Calculated properties

B3LYP-D4/C-PCM run on first intermediate in the aqueous cleavage of the Si-Ge bond of Si(SiH3)2(OH)-GeH3 (a cluster model of SiGe) by F⁻, 3 further explicit waters, etchant at 1 mol/L, associative path; at this point: adduct finished: Si-Ge distance (bond to the leaving group) = 2.569 Å, Si-F distance (new bond) = 1.801 Å, angle between the new bond and the bond to the leaving group = 174 degrees
B3LYP-D4/C-PCM run on first transition state in the aqueous cleavage of the Si-Ge bond of Si(OSiH3)2(GeH3)-GeH3 (a cluster model of SiGe under its native oxide) by HF, 3 further explicit waters, etchant at 1 mol/L, associative path; at this point: Si-F forms and 2 H transfers finished: Si-Ge distance (bond to the leaving group) = 2.396 Å, magnitude of the imaginary frequency = 472 cm-1, Si-F distance (forming bond) = 1.921 Å, angle between the forming bond and the bond to the leaving group = 88 degrees
B3LYP-D4/C-PCM run on first transition state in the aqueous oxidation of the Si-Ge bond of SiH(GeH3)(OH)-GeH3 (a cluster model of SiGe) by peracetic acid, 3 further explicit waters, etchant at 1 mol/L, multistep oxidation; at this point: Si-O forms and 2 H transfers finished: Si-Ge distance (bond to the leaving group) = 2.398 Å, magnitude of the imaginary frequency = 539 cm-1, Si-O distance (forming bond) = 2.013 Å, angle between the forming bond and the bond to the leaving group = 91 degrees
B3LYP-D4/C-PCM run on second intermediate in the aqueous cleavage of the Si-Ge bond of Si(SiH3)2(OH)-GeH3 (a cluster model of SiGe) by F⁻, 3 further explicit waters, etchant at 1 mol/L, associative path; at this point: with the bond broken and a new group on the center finished: Si-Ge distance (bond to the leaving group) = 2.992 Å, Si-F distance (new bond) = 1.697 Å, angle between the new bond and the bond to the leaving group = 177 degrees